First-principles data

Within PBE0-D3(BJ) on r2SCAN+rVV10 geometries, the reaction As-Se + HCl → As-Cl + H-Se of one molecule with one As-Se bond in amorphous As2Se3 (at one 2.41 Å bond picked as typical, with the attacked As bonded to 3 Se, and the leaving Se to 2 As at an angle of 93° to the bond) (remark: barely checked against measurements; a learned potential made the glass; probably about 0.2 eV too low, to judge by coupled cluster on molecules; the highest of 2 saddles; next to no barrier is left with zero-point energy) is found to have a reaction barrier measured from the molecule's most stable state beside the bond of 0.07 eV.

Within optB88-vdW//rev-vdW-DF2, the reaction SiH3CH3* → SiH2CH3* + H* on Si-terminated PtSi(011) (axes b < a < c) precovered with 5.1 F per nm² (1.58 nm² cell) (remark: the same calculation in rev-vdW-DF2 missed its lab check on clean surfaces' barriers; it binds differently on the clean surface) is found to have an E_TS(covered) − E_TS(clean), both relative to the gas phase of -0.10 eV.

Within HSE06-D3//r2SCAN+rVV10, O2 adsorbed on α-quartz SiO2(10-10) with 7.6 vicinal silanols per nm² (coverage 0.76 per nm², intact) (remark: the same calculation in r2SCAN+rVV10 missed its lab check) is found to have a ΔE_ads (negative means binding) of -0.09 eV.

An In atom (bonded to 6 O; 2.74 Å from the defect) at an O vacancy holding two H (charge +2; as one H on metal and a hydroxyl; the missing O was bonded to 1 Ga and 2 Zn; nearest metals Ga at 1.9 Å, Zn at 2.0 Å, Zn at 2.5 Å, Ga at 3.3 Å and Zn at 3.4 Å) in amorphous In-Ga-Zn-O (In:Ga:Zn = 1:1:2) was studied in r²SCAN (remark: not checked against measurements; a learned potential made the glass; without the cell's charged background, about 0.2 eV higher per unit of positive charge; with the core hole its sign may differ), where its initial-state In 1s binding energy relative to the average for indium in the defect-free film equals 0.10 eV and its initial-state indium 1s core-electron binding energy minus that of the same atom without the defect equals 0.35 eV.

Within r²SCAN, an O atom (bonded to 3 In and 1 Ga; 3.25 Å from the defect) at an O vacancy holding one H (charge -1; as H on metal; the missing O was bonded to 1 In and 2 Ga; nearest metals Ga at 1.8 Å, Ga at 2.0 Å, In at 2.4 Å, Ga at 2.8 Å and In at 3.1 Å) in amorphous ternary oxide containing indium and gallium in a mole ratio of 2 to 1 (remark: such values missed their lab check; a learned potential made the glass; it may ionize in a larger cell; metals trap two of the electrons, and in HSE06 such forms are almost never as stable as charge +1; the sign means little, as η is near 1) is found to have an electric quadrupole coupling constant C_Q of the O-17 nucleus of -1.58 MHz and a η (EFG) of 0.98.

Within ωB97M-V/C-PCM//B3LYP-D4, zinc–oxygen bond breaking in Zn(OH)(H2O)2–OZn(OH)(H2O)2 on reaction with HCl in water (cluster model of an oxide of indium, gallium, zinc or tin, for example IGZO or ITO) (3 further explicit waters, etchant at 1 mol/L, its parts already together, a path on which the metal first binds the new group) (remark: this method missed its lab check; the change with temperature is unreliable; the metal has fewer neighbors than in many solids, so may react far more easily than its film; the metal may hold too few waters; ωB97M-V's barriers on metals are below measured ones; forms with a further bridge, which can be much lower, were left out) is found to have a common logarithm of the transition-state theory (TST) rate per bond per second with 1 molar pre-associated etchant at 80 °C of 6.4.

Within RPBE//r2SCAN+rVV10, the etch step *OH + *OH → *O + H2O(g) (H2O forming from OH and a neighbouring OH; once the site has reacted with 2 HCl) on clean La2O3(0001) (hexagonal polymorph) (1.20 nm² cell) (remark: not checked against measurements; other bonds change too; the initial surface may have a lower form) is found to have a rxn energy (to sep. products) of 0.79 eV and a reaction energy to the pre-desorption adsorbed state of 0.48 eV.

Within r2SCAN+rVV10//rev-vdW-DF2, NH3 adsorbed on O-precovered Rh(111) with 11.9 O atoms per nm² (1.01 nm² cell) (remark: the same calculation in rev-vdW-DF2 missed its lab check on clean surfaces; the slab's lower magnetic state isn't used) is found to have a binding energy to the surface (negative if bound) of -1.68 eV and a change in E_ads with respect to the pristine surface (positive = less strongly bound) of -0.42 eV.

The band of the antisymmetric C-H stretch of CH3 bonded to Si (5 modes per cell) at the reacting site after the step SiMe3Cl → SiMe3* + Cl* on bare monoclinic HfO2(-111) (1.3 nm² cell) was studied in r2SCAN+rVV10 (remark: such values missed their lab check in r2SCAN+rVV10; the product may have lower forms), where its harmonic vibrational frequency of the band's lowest mode equals 3078 cm⁻¹, its highest harmonic frequency in the band equals 3112 cm⁻¹, its harmonic wavenumber ν̃ probed by a surface-normal electric field equals 3086 cm⁻¹ and its harmonic frequency for in-plane polarization equals 3093 cm⁻¹.

Within HSE06, the point defect Si_{P} in ordered Ga0.75Al0.25P (P-43m, no. 215) (an ordered alloy, with the pure elements as reservoirs) (remark: not converged with the cell's size; not checked against measurements) is found to have a formation energy (charge 0, Fermi level at VBM) of 2.70 eV.

The reaction Al* + F* + Hacnac(g) → Al(acnac)* + HF(g) (acnac = 4-iminopent-2-en-2-olate) at a top Al atom (originally bonded to 3 F and 3 O) on fluorinated α-Al2O3(0001), with 10.2 F per nm² (in a rebuilt form of the surface, 1.37 nm² cell) was studied in RPBE//r2SCAN+rVV10 (remark: not checked against measurements; the surface has many rebuilt forms, and lower ones may exist), where its reaction energy ΔE for taking up the ligand equals -0.94 eV.

Within r2SCAN + T-matrix and Boltzmann transport, the point defect Pt_{i} in Ge (neutral, 1e20 defects/cm³) (remark: this method missed its lab check) is found to have a mean phonon scattering rate at 0.5 THz due solely to defect-induced IFC changes of 0.023 ns⁻¹, a mean phonon scattering rate at 1 THz due solely to defect-induced IFC changes of 0.52 ns⁻¹, a mean phonon scattering rate at 1.5 THz due solely to defect-induced IFC changes of 53 ns⁻¹, a mean phonon scattering rate at 2 THz due solely to defect-induced IFC changes of 63 ns⁻¹, a mean phonon scattering rate at 3 THz due solely to defect-induced IFC changes of 100 ns⁻¹ and a mean phonon scattering rate at 4 THz due solely to defect-induced IFC changes of 58 ns⁻¹.

Within r2SCAN+rVV10 on r2SCAN geometries, aluminum interstitial in amorphous Ge2As3Se5 (charge +1, mean over cells) (remark: not checked against measurements; a learned potential made the glass; a saddle is unconfirmed; the guest binds to a flaw of the glass in some cells; a lower path may be missing) is found to have an activation barrier for moving 10 Å from the ground-state site of 2.62 eV.

Within ωB97X-D3(BJ), the gas-phase oxidative addition CuCp + HI → CuHCpI (remark: a species has a lower, rearranged form; a species is a high-lying triplet, not what would really form) is found to have a Hirshfeld charge at the Cu center of the product of 0.35 e.

The O_{Se}–Ta_{W} center in 2H-WSe2 (P63/mmc, no. 194) (2H polytype, at the measured lattice, charge -1, Cs symmetry, local vibrational mode: the 3rd highest of 4) was studied in r²SCAN, where its proportion of the vibrational mode's kinetic energy localised on the oxygen of the defect equals 0.96, its kinetic energy distribution (KED) fraction for one tantalum atom 2.08 Å from the defect's oxygen equals 0.02 and its polar angle θ of the displacement relative to c (defect O) equals 88 °.

Within ωB97M-V/C-PCM//B3LYP-D4, the aqueous cleavage of the Si-O bond of Si(CH3)(OH)2-OSiH3 (a cluster model of a low-k organosilicate) by water (helped by acetic acid) (3 further explicit waters, etchant at 1 mol/L, an alternative to the lowest path found, associative path) (remark: this method missed its lab check) is found to have an activation free energy at 25 °C (largest rise from the reactants or any earlier minimum) of 103.4 kJ mol⁻¹.

Within r2SCAN+rVV10, the band of the O-H stretch of weakly hydrogen-bonded OH bonded to two Zn (the lower in wavenumber of 2 such; one mode per cell) at the reacting site before the step O-MoO2Cl* + H2O → O-MoO2(OH)* + HCl (earlier: MoO2Cl2 binds at O-H and loses Cl as HCl) on InGaZnO4 (amorphous, surface OH: 6.9 nm⁻²) (1.2 nm² cell) (remark: such values missed their lab check in r2SCAN+rVV10; one small patch, and a learned potential made the glass; rough for a hydrogen-bonded group) is found to have a band position with Morse anharmonic correction of 3493 cm⁻¹.

the gas-phase ligand exchange Ru(MeCp)2 + AlCl3 → Ru(MeCp)Cl + Al(MeCp)Cl2 was studied in transition-state theory with Eckart tunneling on ωB97M-V//ωB97X-D3(BJ) (remark: not checked against measurements; in ωB97M-V at 300 °C it's limited by the products' separation, so only an upper bound), where its log10 of the reaction efficiency k/k_coll at 100 °C in the high-pressure limit equals -31.4, its log10 of the reaction efficiency k/k_coll at 200 °C in the high-pressure limit equals -24.3, its log10 of the reaction efficiency k/k_coll at 300 °C in the high-pressure limit equals -19.8 and its log10 of the reaction efficiency k/k_coll at 400 °C in the high-pressure limit equals -16.5.

the surface reaction HCOOH* → HCO* + OH* on Mo(321) precovered with 2.4 (Cp)/nm² (1.67 nm² cell) was studied in harmonic transition-state theory on rev-vdW-DF2 (remark: this method missed its lab check on clean surfaces' barriers; the layer has a lower arrangement that the search missed), where its log10 k_f(200 °C) in s⁻¹ equals 12.0, its log10 k_f(300 °C) in s⁻¹ equals 12.2 and its log10 k_f(400 °C) in s⁻¹ equals 12.4.

a threefold-coordinated Si atom with one dangling bond and three Si neighbours, near the interface between HfSiO4 and Si(001) (0.5 Å into the Si from interface 2, the lower (001) face of Si against HfSiO4, total charge 0, reaction: Si• + HCl → Si-Cl + H) was studied in RPBE + transition-state theory with a kT/h prefactor (remark: one path at one site in one model; a route with other bond changes is lower; the released atom ends up bonded, not free; not checked against measurements), where its base-10 logarithm of the zero-point-corrected forward rate in s⁻¹ at 125 °C equals 9.2, its base-10 logarithm of the zero-point-corrected forward rate in s⁻¹ at 400 °C equals 10.9, its log10 k_r (s⁻¹, ZPE-corrected, T = 125 °C) equals -5.3 and its log10 k_r (s⁻¹, ZPE-corrected, T = 400 °C) equals 2.4.

Within PBEsol on r2SCAN geometries, Mn impurity in ZrC (Fm-3m, no. 225) (rich limits set by the pure elements or spontaneous vacancies, ignoring other compounds) (remark: not checked against measurements) is found to have an equilibrium interstitial diffusion activation energy Q in the Zr-rich limit, measured from its lowest-energy site of 3.65 eV and an equilibrium interstitial diffusion activation energy Q in the C-rich limit, measured from its lowest-energy site of 4.62 eV.

Within rev-vdW-DF2, CHCHCHCHC adsorbed on Al/Cu-terminated θ-CuAl2(101) (remark: this method missed its lab check) is found to have a ΔE_f [CH4(g)/H2(g) reference] of 6.37 eV.

An O atom (of a hydroxyl; neighbours Ga at 2.05 Å (which has 6 O), Ga at 2.12 Å (5 O), Ga at 2.19 Å (5 O); H at 0.979 Å; 0.98 Å from the defect) at interstitial H (charge +1; as a hydroxyl; nearest metals Ga at 2.5 Å, Ga at 2.5 Å, Ga at 2.6 Å, Ga at 2.8 Å and Ga at 2.8 Å) in non-crystalline Ga2O3 was studied in r2SCAN with a full core hole (remark: such values missed their lab check; a learned potential made the glass), where its O K-edge NEXAFS onset shift referenced to the same atom without the defect equals 1.27 eV and its E_centroid(with defect) − E_centroid(without defect) for the same atom's O K-edge absorption equals 0.53 eV.

interstitial hydrogen near the Al2O3/Ge(001) heterointerface (0.5 Å into the amorphous Al2O3 from interface 2, the lower (001) face of Ge against Al2O3, bonded to 1 O at charge +1, bonded to 1 O at charge -1) was studied in HSE06 (remark: one site in one model; one charge is only metastable; this method missed its lab check; includes rebonding), where its offset ΔQ of the potential energy minima in the configuration coordinate diagram, +1/0 equals 14.0 amu^½ Å.

The Zn_{Ga}–V_{Ga} center in GaN (net spin 0 μB at charge 0 and 1 μB at charge -1, in a metastable form at charge -1) was studied in HISS (remark: the same atoms are lower as another defect; from an extrapolated curve; such barriers missed their lab check, and real ones can be far lower), where its E_b,p (classical, CC diagram, q = -1 before capture) equals 0.43 eV.

An In atom (bonded to 5 O; 2.87 Å from the defect) at an O vacancy holding two H (charge 0; as two H on metals; the missing O was bonded to 2 In, 1 Ga and 1 Zn; nearest metals Zn at 2.1 Å, Ga at 2.1 Å, In at 2.2 Å, In at 2.3 Å and In at 3.4 Å) in amorphous In-Ga-Zn-O (In:Ga:Zn = 5:1:3) was studied in r²SCAN (remark: such values missed their lab check, which had only other elements; a learned potential made the glass; the sign means little, as η is near 1), where its ¹¹⁵In C_Q equals -222 MHz and its η (EFG) equals 0.98.

Fe on Y's site in YAG (Y3Al5O12) (Ia-3d) was studied in HSE06 (remark: less sure for a partly filled d or f shell; the carriers may be the host's own; a charge may not be stable; the host's gap may be too narrow; this method missed its lab check), where its (2+/+) double donor level above the valence band equals 0.36 eV and its (2+/+) double donor level below the conduction band equals 5.93 eV.

Within r2SCAN+rVV10, perovskite SrTiO3 with 4 Bi for Sr and 4 Sc for Ti in 8 formula units (one quasi-random cell, stress-free, space group Cc, pseudocubic axes a ≤ b ≤ c) (remark: not checked against measurements; the cell is polar, so this may be a frozen ferroelectric's response; omits the quantum motion that keeps real SrTiO3 non-polar; includes local shifts around the defects) is found to have an ionic dipole moment per unit volume from formal charges of 47.2 μC/cm².

gaseous TaH2Cp2I was studied in ωB97X-D3(BJ), where its electric dipole moment equals 6.86 D.

Within ωB97M-V/C-PCM//B3LYP-D4, the breaking of the Si-O bond in a cluster model of SiO2, Si(OH)3-OSiH3, by H3PO4 with H3O⁺ participation in the aqueous phase (3 further explicit waters, etchant at 1 mol/L, its parts already together, associative path) (remark: this method missed its lab check) is found to have a G(product complex) − G(separated reactants) at 25 °C of 41.5 kJ mol⁻¹.

Within RPBE ΔSCF on r2SCAN+rVV10 geometries, a Cl atom (bonded to Al of the surface; one of 2 alike) of reacted Cl2 (split into 2 × Cl (on Al)) on pristine Al(111) (coverage 0.91 per nm²) (remark: not checked against measurements; other products may be lower) is found to have a Cl 2p3/2 XPS BE shift (ref. Cl bonded to Cl in Cl2 gas, adsorbate-free surface WF added) of -5.78 eV.

Within r²SCAN, an O atom (bonded to 3 In; 3.37 Å from the defect) at interstitial H (charge +1; as a hydroxyl; nearest metals In at 2.6 Å, In at 2.7 Å, In at 2.8 Å, In at 2.9 Å and In at 3.1 Å) in amorphous In-Zn oxide (In:Zn = 5:1) (remark: not checked against measurements; a learned potential made the glass; without the cell's charged background, about 0.2 eV higher per unit of positive charge; with the core hole its sign may differ) is found to have an initial-state O 1s binding energy relative to the average for oxygen in the defect-free film of -0.33 eV and an initial-state oxygen 1s core-electron binding energy minus that of the same atom without the defect of 0.01 eV.